According to r2SCAN on HSE06 geometries, the complex formed by Fe at the Ga position and Hf at the Ga position in monoclinic gallia (charge +1, spin 5/2, on the Ga site with 6 O at a mean 2.00 Å and the Ga site with 6 O at a mean 2.00 Å, about C1 symmetry, nucleus: Hf with 6 O at 2.01 to 2.15 Å, part of the defect, 3.13 Å from the atom with the most spin) has a net unpaired spin inside the atomic Voronoi polyhedron of 0.002 electrons.
At the optB88-vdW//rev-vdW-DF2 level, ScBr3 adsorbed on Al/Sc-terminated Al3Sc(111) precovered with 10.3 H per nm² (1.16 nm² cell) (remark: the same calculation in rev-vdW-DF2 missed its lab check on clean surfaces) shows an energy of adsorption (negative = exothermic) of -2.79 eV and an adsorption energy difference from the bare surface (positive if weaker) of 0.50 eV.
According to LAK ΔSCF on r2SCAN geometries, a Ga atom (neighbours O at 1.79, 1.83 and 1.83 Å; H at 1.59 Å; nearest metal Ga at 3.08 Å; 1.59 Å from the defect) at an O vacancy with two H 2.7 and 4.2 Å away (charge +2; as one H on metal and a hydroxyl; the missing O was bonded to 3 Ga; the metals nearest to the vacant site are Ga at 2.0 Å, Ga at 2.1 Å, Ga at 2.4 Å, Ga at 2.8 Å and Ga at 3.4 Å) in amorphous Ga-Zn-O with Ga:Zn = 5:1 (remark: not checked against measurements; a learned potential made the glass; without the cell's charged background, about 0.2 eV higher per unit of positive charge) has a Ga 2p core-level shift (CLS) from the mean Ga binding energy in the pristine film of 0.06 eV.
At the HSE06 on r2SCAN geometries level, an In atom (bonded to 6 O; 3.60 Å from the defect) at an O vacancy holding one H (charge -1; as H on metal; the missing O was bonded to 1 In and 2 Ga; nearest metals In at 1.7 Å, Ga at 1.9 Å, Ga at 2.4 Å, In at 3.2 Å and Ga at 3.4 Å) in amorphous In-Ga-O with In:Ga = 2:1 (remark: such values missed their lab check, which had only other elements; a learned potential made the glass; it may ionize in a larger cell; metals trap two of the electrons, and in HSE06 such forms are almost never as stable as charge +1) shows a C_Q(¹¹⁵In) of 335 MHz.
According to HSE06 ΔSCF on r2SCAN+rVV10 geometries, a C atom (bonded to 3 H and Si; C-Si 1.88 Å; one of 2 alike) of intact adsorbed SiMe3(NMe2) on adsorbate-free In2O3(111) in the bixbyite structure (coverage 0.56 per nm²) (remark: its lab check passed, but had no case like this) has a BE(C 1s) relative to E_vac of the surface prior to adsorption (single-line experimental calibration) of 289.88 eV.
According to ωB97M-V/SMD//B3LYP-D4, the first intermediate in the aqueous cleavage of the In-O bond of In(OH)2(H2O)-OSn(OH)3 (a cluster model of an oxide of In, Ga, Zn or Sn, such as IGZO or ITO) by HF2⁻ (3 further explicit waters, etchant at 1 mol/L, a path on which the metal first binds the new group; at this point: with the bond whole and a new group other than water on the metal) has a Wiberg index of the scissile In–O bond to the leaving group of 0.40.
According to DD-PBE0 on HSE06 geometries, the complex formed by Zr at the Al position and Zr at the Al position in alpha-aluminium oxide (charge -1, spin 1/2, about Ci symmetry, nucleus: Al with 6 O at 1.74 to 2.05 Å, 3.33 Å from the atom with the most spin, mean of 2 alike) (remark: the isotropic part lacks core polarization) has an isotropic ²⁷Al HFCC of 17.2 MHz and a ²⁷Al anisotropic hyperfine constant b (A∥ = a + 2b) of 1.08 MHz.
According to PBEsol on HSE06 geometries, the complex formed by Sr at the Zr position and an O vacancy in monoclinic zirconium oxide (space group P2_1/c, #14) (charge -1, spin 1/2, on the O site with 3 Zr at a mean 2.09 Å, about C1 symmetry, nucleus: Sr with 6 O at 2.29 to 2.53 Å, part of the defect, 3.78 Å from the atom with the most spin) (remark: the isotropic part lacks core polarization) has an isotropic ⁸⁷Sr hyperfine coupling constant of -55.4 MHz and an axial part (A∥ − A_iso)/2 of the ⁸⁷Sr hyperfine interaction of -5.67 MHz.
According to optB88-vdW//rev-vdW-DF2, CuCl adsorbed on Al/Cu-terminated η2-CuAl(001) (axes b < c < a) (remark: the same calculation in rev-vdW-DF2 missed its lab check on binding energies) has a harmonic Gibbs free energy of adsorption at 10 Pa and 200 °C of -2.36 eV, a harmonic Gibbs free energy of adsorption at 10 Pa and 300 °C of -2.12 eV and a harmonic Gibbs free energy of adsorption at 10 Pa and 400 °C of -1.88 eV.
According to RPBE ΔSCF on r2SCAN+rVV10 geometries, a surface Ru atom (bonded to 2 H and 9 Ru, and to C of the adsorbate; 0.1 Å above the adsorbate-free surface's top heavy atom; one of 3 alike) beside intact adsorbed CF on Ru(0001)-(1×1)-H with H in all fcc hollows (coverage 0.99 per nm²) (remark: its lab check passed, but had no case like this; at best metastable, as a reacted form is lower; a bond of the surface opens) has a Ru 3d5/2 binding energy (referenced to the Fermi level, calibrated to one measured line) of 279.81 eV and a Ru 3d5/2 binding energy shift relative to the substrate peak of -0.18 eV.
At the DFT-HSE06 level, the cross-layer Se_SV_S complex in suspended monolayer 2H-MoS2 (remark: such sites, shapes and spins missed their lab check) shows a net spin polarization N_↑ − N_↓ in the +1 charge state of 1 μ_B, a nearest-neighbor distance of the Se atom (to Mo) in the +1 charge state of 2.49 angstrom, a Bader net charge on selenium in charge state +1 of -0.46 e, a net spin polarization N_↑ − N_↓ in the 0 charge state of 0.0 μ_B, a nearest-neighbor distance of the Se atom (to Mo) in the 0 charge state of 2.48 angstrom and a Bader net charge on selenium in charge state 0 of -0.47 e.
At the r2SCAN+rVV10 level, a gain peak (mostly the bend of OH bonded to Si) in the infrared difference spectrum (after less before, reacting groups only, field normal to the surface, 20 cm-1 line width) of the step O-H* + HfCp(NMe2)3 → O-Hf(NMe2)3* + CpH on α-cristobalite SiO2(101) with 4.9 single silanols per nm² (1.6 nm² cell) (remark: such values missed their lab check in r2SCAN+rVV10; the product may have lower forms) shows a harmonic vibrational frequency of 1230 1/cm.
At the DFT-HSE06 level, B at the Cd position in Cd1 Mg3 Te4 (space group P-43m, #215) (an ordered alloy, with the pure elements as reservoirs) (remark: not checked against measurements) shows a defect formation energy at mid-gap of 3.22 eV, a preferred defect charge q with the electron chemical potential at mid-gap of 1 e, an E_f(q = +1, EF = E_VBM) of 1.84 eV and an E_f(q = -1, EF = E_VBM) of 6.48 eV.
According to DFT-HSE06, an As dangling bond (backed by one Al, one Ga and one In) with added O near the interface of Al2O3 on As-terminated In0.5Ga0.5As(001) (0.8 Å into the In0.5Ga0.5As from interface 2, the lower As-terminated (001) face of In0.5Ga0.5As against Al2O3) (remark: one site in one model; the defect moves or rebonds away from this site; the site was built around H, so may be tight; a lower structure may be missing; the passivant also bonds to other atoms; not checked against measurements) has a binding energy with respect to atomic O (positive = exothermic binding), q = +1 → +1 of 5.85 eV, an energy released on binding a free O atom when EF lies at the top of the In0.5Ga0.5As valence band of 5.85 eV and a binding energy with respect to free atomic oxygen for a mid-gap Fermi level in In0.5Ga0.5As (positive means favourable) of 5.85 eV.
According to optB86b-vdW, GaSe-type AlSe in a parallel bilayer, interlayer slip from the AbbA BccB to the AbbA CaaC stacking (sites lettered from the bottom, anions in capitals) (remark: not checked against measurements; sensitive to the choice of valence shells) has a shear domain wall energy γDW from the Frenkel-Kontorova model of 0.634 eV/nm, an EDW (tensile wall, FK model) of 1.028 eV/nm and a width of a tensile stacking boundary according to the Frenkel-Kontorova model of 7.11 nm.
At the rev-vdW-DF2 level, solid Zn(C17H32N3)2 (C17H32N3 has SMILES CCN(CC)C(=NC1CCCCC1)[N-]C1CCCCC1) (molecular crystal, space group P21/c, 4 formula units per primitive cell) shows a mean Zn–N bond distance of 2.036 angstrom, a shortest nonbonded H...H distance between molecules of 2.11 angstrom, an intermolecular d_min(C···H) of 2.71 angstrom and a shortest nonbonded C...C distance between molecules of 3.54 angstrom.
According to PBE0-D3(BJ)/SMD//B3LYP-D4, the Sn-O bond-breaking step in wet etching of a tin-oxo resist by aqueous HF (cluster model Sn(CH3)(OH)2-OSn(OH)2CH3) (3 further explicit waters, etchant at 1 mol/L, a path on which the metal first binds the new group) (remark: this method missed its lab check; includes the metal's uptake of water; the metal may hold too few waters; forms with a further bridge, which can be much lower, were left out) has a G_rel of the reactant complex (RC) at 25 °C, with the infinitely separated reactants set to zero of -14.5 kJ/mol, a Gibbs free energy of the first transition state (Sn-F bond formation) relative to the separated reactants at 25 °C of 5.9 kJ/mol, a Gibbs free energy of the intermediate (bond intact, new non-water ligand on the metal) relative to the separated reactants at 25 °C of -36.3 kJ/mol, a relative free energy of TS2 at 25 °C (Sn-O cleavage, separated reactants taken as zero) of -13.3 kJ/mol and a relative Gibbs energy of the post-reaction complex (25 °C, separated reactants as zero) of -26.8 kJ/mol.
According to DFT-PBEsol, layered hexagonal phase of AlN containing gallium at 8.33% and lutetium at 8.33% of the cation sites, constrained to stay flat (stress-free, one quasi-random Al40Ga4Lu4N48 cell) (remark: not checked against measurements) has a lattice parameter a of 3.357 angstrom and a unit-cell edge c of 4.243 angstrom.
At the DD-RSH-CAM level, Ir at the Cd position in hawleyite (cadmium(II) sulfide) (remark: a charge may not be stable) shows a highest stable defect charge state of 3 e.
According to harmonic transition-state theory on rev-vdW-DF2, the reaction Ti(CH3CH(CH3)O)2* + H* → Ti(CH3CH(CH3)O)* + CH3CH(CH3)OH* on Si/Ti-terminated Ti5Si3(0001) (remark: this method missed its lab check on barriers; the program warned about an electronic state) has a log₁₀(k1/s⁻¹), forward step, per site with θ = 1 for each adsorbed reactant, T = 200 °C of -19.7, a log₁₀(k1/s⁻¹), forward step, per site with θ = 1 for each adsorbed reactant, T = 300 °C of -13.8, a log₁₀(k1/s⁻¹), forward step, per site with θ = 1 for each adsorbed reactant, T = 400 °C of -9.7 and a log10 of the reverse reaction rate per site in s⁻¹ at unit coverages and 300 °C of 8.1.
At the r2SCAN+rVV10 level, an In atom (in C4H12InN2; bonded to 2 N, and to 2 O of the surface) of the adsorbed product of the step O-H* + In(NMe2)3 → O-In(NMe2)2* + HNMe2 on (0001)-oriented wurtzite-phase ZnO, surface-hydroxylated to 5.6 bridging OH groups/nm² (coverage 0.92 per nm²) (remark: the slab has an unscreened polarization field; the product may have lower forms) shows a shortest In–N bond of 2.06 angstrom, a maximum In–N bond length of 2.26 angstrom, a min. In-O bond length (to surface) of 1.98 angstrom, a longest In–O bond length to the surface of 2.13 angstrom and a Δz above the uppermost heavy atom of the adsorbate-free surface of 1.6 angstrom.
At the r2SCAN+rVV10 level, an O vacancy near the interface between amorphous Al2O3 and monolayer WSe2, Al2O3 on top (4.9 Å into the amorphous Al2O3 from interface 2, at a site bonded to 3 Al) (remark: one site in one model; not converged with the cell's size; a lower structure may be missing; the same calculation in HSE06 missed its lab check) shows an effective correlation energy U_eff at charge state +1 of -1.03 eV.
According to PBEsol ΔSCF on r2SCAN+rVV10 geometries, a Cl atom (in Cl2S, which has no bond to the surface; bonded to S; one of 2 alike) of reacted SOCl2 (split into Cl2S (with no bond to the surface) and O (on Si)) on Si(100)-(2×1), with one OH and one H on each dimer, and every OH on the same side of the row (coverage 0.85 per nm²) (remark: its lab check passed, but had no case like this; the surface is metastable, as it has a lower form; other products may be lower; less sure, as electrons probably drifted into a level that the hole pulls down) has a BE(Cl 2p3/2) relative to E_vac of the surface prior to adsorption (single-line experimental calibration) of 204.63 eV.
According to harmonic transition-state theory on rev-vdW-DF2, the reaction Al(CH3)3* → Al(CH3)2* + CH3* on Al-terminated Al3Ti(110) precovered with 15.0 F per nm² (1.4 nm² cell) (remark: this method missed its lab check on clean surfaces' barriers; the layer has a lower arrangement that the search missed; the saddle has no imaginary mode on a rigid slab; the surface itself rearranges; may include a further rebuilding of the surface; any barrier to entering the layer is left out; the saddle is mainly another motion than the bond's breaking) has a log10 of the probability of reaction per impinging gas molecule at 300 °C, provided the layer does not block it of -5.0.